First-principles data

Crystal & Case & Functional & net spin magnetization summed over all Al sites [electrons] & net spin magnetization summed over all Hf sites [electrons] & net spin magnetization summed over all O sites [electrons] & net spin magnetization summed over all Y sites [electrons] \\
\hline
corundum (aluminum(III) oxide) & Hf-for-Al substitution complexed with an Y-for-Al substitution, charge 0, spin 1/2, about C3 symmetry & PBEsol on HSE06 geometries & 0.03 & 0.46 & 0.32 & 0.18 \\